1. hexagonal Cs₂Nb₃Sn₅I (space group P6̄m2): GGA-PBEsol formation energy -0.33 eV/atom
2. rock-salt zirconium carbide: GGA-PBEsol formation energy -0.92 eV/atom [observed: formation enthalpy = -47.7 kcal/mol (cubic)]
3. orthorhombic sodium cuprate(III) (space group Cmcm): r2SCAN meta-GGA formation energy -1.15 eV/atom
4. orthorhombic Y₃MgN (space group Cmcm): r2SCAN+rVV10 formation energy -0.78 eV/atom
5. PrPd2Ag7 (space group P4/mmm): r2SCAN meta-GGA formation energy -0.23 eV/atom
6. Ba3Pb2Cl10 (space group Pnma): r2SCAN+rVV10 formation energy -2.40 eV/atom
7. orthorhombic potassium tetrahydridozincate (space group Pnma): rev-vdW-DF2 formation energy -0.29 eV/atom
8. Ba3OBr4 (space group Amm2): r2SCAN meta-GGA formation energy -2.52 eV/atom
9. trigonal Li₂HF (space group P3m1): r2SCAN meta-GGA formation energy -1.78 eV/atom
10. tetragonal SnSbTe (space group P4/nmm): r2SCAN meta-GGA formation energy -0.13 eV/atom
11. tetragonal Cs₂Au (space group I4/mmm): r2SCAN meta-GGA formation energy -0.24 eV/atom
12. tetragonal Re₂Al (space group I4/mmm): r2SCAN meta-GGA formation energy -0.30 eV/atom